DFT results

Formula	Case	Method	Remark	d<sub>min</sub>(Ru–Ru) [Å]	Longest Ru-Ru bond distance [Å]	Minimum Ru–C bond distance to the adsorbed species [Å]	Maximum Ru–C bond distance to the adsorbate [Å]
bare Ru(0001)	surface Ru atom (bonded to 9 Ru, and to 2 C of the adsorbate; 0.1 Å above the adsorbate-free surface's top heavy atom; one of 2 alike) beside intact adsorbed HfCp2Me2, coverage 0.99 per nm²	r2SCAN+rVV10	at best metastable, as a reacted form is lower	2.66	2.73	2.28	2.29